Calculated properties

At the HSE level, ruthenium at an interstitial site (Ru_i) in diamond cubic elemental silicon (Fd-3m, no. 227) (charge 0, spin 1, about Td symmetry, nucleus: Si with 4 Si at 2.36 Å, 6.08 Å from the atom with the most spin, mean of 24 alike) shows a site spin magnetisation (Voronoi-cell integration) of 0.003 electrons and a spin-up minus spin-down p occupation in the atom's PAW sphere of 0.001 electrons.